First-principles data

When an ordered monolayer of the alcohol C10H5F17O (R-OH → RO* + ½ H2, R = 1H,1H,2H,2H-perfluorodecyl) on adsorbate-free Ni(111) surface is calculated with rev-vdW-DF2 (remark: this kind of calculation missed its lab check), the grafting density giving the lowest per-molecule energy (of 2.4, 2.75 and 3.21) is 2.40 molecules/nm².
When the removal of one surface atom as CF2(g) on H-saturated diamond(100)-(2×1) (one H per dimer atom) bearing 2.0 adsorbed HF per nm² (1.01 nm² surface cell) is calculated with rev-vdW-DF2//r2SCAN+rVV10 (remark: not checked against measurements; a rebuilt layer, which a real surface needn't reach; an upper bound), the removal energy of the most easily removed site found, with surface species providing any ligands is 5.48 eV.